Calculated properties

PbUO4 in Pbcm, Tl on Pb's site by the study of a defect (r2SCAN, against HSE06's band edges) -> formation energy of the defect with the Fermi level at mid-gap, under growth conditions that favour it 0.39 eV
BiSc4IrSb4I30 in No. 1, Mg_Sc by the study of a defect (r2SCAN+rVV10, against HSE06's band edges, with one trapped carrier's self-interaction removed) -> formation energy of the defect with the Fermi level at mid-gap, under growth conditions that favour it -0.14 eV
Zn3Ga4Al3Ge3N13 in No. 4, C_N by the study of a defect (r2SCAN, against HSE06's band edges) -> formation energy of the defect with the Fermi level at mid-gap, under growth conditions that favour it 1.92 eV
Ti2Pt2PbSn in No. 115, H_i by the study of a defect (r2SCAN+rVV10, against HSE06's band edges) -> formation energy of the defect with the Fermi level at mid-gap, under growth conditions that favour it 1.57 eV
Bi2Ti2O7 in No. 46, Na_i by the study of a defect (r2SCAN, against HSE06's band edges, with one trapped carrier's self-interaction removed) -> formation energy of the defect with the Fermi level at mid-gap, under growth conditions that favour it 1.20 eV, sodium interstitial defect formation energy relative to the pure element, with the Fermi level at midgap -0.83 eV
CuMg2AlTe4 in I-4, interstitial H by the study of a defect (r2SCAN+rVV10, against HSE06's band edges) -> formation energy of the defect with the Fermi level at mid-gap, under growth conditions that favour it 1.55 eV
Be4PoSe3 in No. 31, H_i by the study of a defect (r2SCAN+rVV10, against HSE06's band edges) -> formation energy of the defect with the Fermi level at mid-gap, under growth conditions that favour it 0.63 eV
NdVO4 in No. 14, H_i by the study of a defect (r2SCAN, against HSE06's band edges) -> formation energy of the defect with the Fermi level at mid-gap, under growth conditions that favour it 0.22 eV
Mg5CdS6 in No. 12, P_S by the study of a defect (r2SCAN, against HSE06's band edges, with one trapped carrier's self-interaction removed) -> formation energy of the defect with the Fermi level at mid-gap, under growth conditions that favour it 1.45 eV
Ca5Bi2I4 in No. 10, H_i by the study of a defect (r2SCAN+rVV10, against HSE06's band edges) -> formation energy of the defect with the Fermi level at mid-gap, under growth conditions that favour it 0.47 eV, E_f(H_i⁺, EF = E_VBM) 1.06 eV
Li2Cu2SiTe3Se in No. 62, H_i by the study of a defect (r2SCAN, against HSE06's band edges) -> formation energy of the defect with the Fermi level at mid-gap, under growth conditions that favour it 1.40 eV
SrSc2Se4 in P2/m, Te on Sr's site by the study of a defect (r2SCAN, against HSE06's band edges) -> formation energy of the defect with the Fermi level at mid-gap, under growth conditions that favour it 1.09 eV
InAl2P3 in No. 36, vanadium atom occupying an aluminum lattice site by the study of a defect (r2SCAN, against HSE06's band edges) -> formation energy of the defect with the Fermi level at mid-gap, under growth conditions that favour it 1.48 eV
SrBi2O4 in No. 12, Pb_Bi by the study of a defect (r2SCAN+rVV10, against HSE06's band edges, with one trapped carrier's self-interaction removed) -> formation energy of the defect with the Fermi level at mid-gap, under growth conditions that favour it 0.36 eV, acceptor PL peak energy 1.76 eV, classical capture barrier height in the configuration coordinate diagram 1.07 eV
pure-silica zeolite A (SiO2), H_i by the study of a defect (r2SCAN, against HSE06's band edges) -> formation energy of the defect with the Fermi level at mid-gap, under growth conditions that favour it 2.12 eV
CuHgBeAlTe4 in No. 82, H_i by the study of a defect (r2SCAN, against HSE06's band edges) -> formation energy of the defect with the Fermi level at mid-gap, under growth conditions that favour it 1.75 eV